DFT results

AgMg6ScS8 [No. 225] by DFT-r2SCAN → atomic volume 18.1 Å³ per atom
NbRh3Ga2 [No. 123] by DFT-r2SCAN → calculated bandgap 0.00 eV
Ti3Ta5Ir8Cu3Si8 [Amm2], (144) surface by DFT-r2SCAN (remark: may be polar) → specific surface energy 2.25 J m-2
VCr2(105) slab [No. 139] by DFT-r2SCAN → electron work function 4.01 eV
Sr2EuBiO6 [P21/c], interstitial He by DFT-r2SCAN → difference in total cell magnetic moment (with minus without one interstitial He atom) 0.00 Bohr magnetons
GeSiS3 [No. 14] by r²SCAN+rVV10 → theoretical density 2.82 g/cc, ΔE vs. competing phases 26 meV atom⁻¹, energy of cohesion 4.17 eV atom⁻¹
LiYMg6 [P-43m], compare: mixture by DFT-PBEsol → V_PBEsol 23.56 Å³ per atom, PBEsol formation energy -0.013 eV atom⁻¹, largest atomic magnetic moment calculated with the PBEsol functional 0.00 Bohr magnetons
Fe2TiO4 [No. 12] by r²SCAN+U → G 40 GPa, Young's modulus 113 GPa
Zn2PtO4 [P2/c] by DFT-r2SCAN → atomic volume 11.2 Å³ per atom
Fe2Pt3Al [No. 47] by DFT-r2SCAN → magnetic moment per atom 1.16 μB/atom
BaBi2V4O16 [P-3] by r²SCAN+rVV10 → magnetic moment per atom 0.00 μB/atom
La3BeAlO7 [No. 173] by r²SCAN+U → magnetic moment per atom 0.00 μB/atom